DFT results

ordered Cd₀.₂Zn₀.₈Se₀.₃S₀.₁Te₀.₆ (Pm) | Stillinger-Weber (force field) | G_Hill: 26.28 GPa | VRH-averaged elastic modulus E: 69.56 GPa | Poisson's ratio νH in the Hill approximation: 0.323 | polycrystalline longitudinal sound velocity: 4.256 km/s | transverse elastic wave velocity in the polycrystal: 2.175 km/s | Debye characteristic temperature from elastic data: 242.9 K
Zr₂NbN (Immm) | rMS-RPBEl (remark: doubtful: it includes the strain energy of another functional's geometry) | formation energy per atom: -0.74 eV/atom